Simulation summary

non-crystalline SiO2 carrying 4.1 OH per nm² of surface, Si atom (in ClHSi; bonded to H and Cl, and to 2 O of the surface) of the adsorbed product of the step O-H* + O-SiHCl2* → (O)2SiHCl* + HCl (earlier: SiHCl3 binds at O-H and loses Cl as HCl), surface coverage 0.69 nm⁻² by r2SCAN+rVV10 (remark: one small patch, and a learned potential made the glass; the surface is metastable, as it has a lower form; the product may have lower forms) → interatomic distance between bonded Si and H atoms 1.46 Å, interatomic distance between bonded Si and Cl atoms 2.02 Å, closest Si–O contact distance to the surface 1.62 Å, maximum bond length r_max(Si–O_surf) 1.64 Å, Δz above the uppermost heavy atom of the adsorbate-free surface 0.2 Å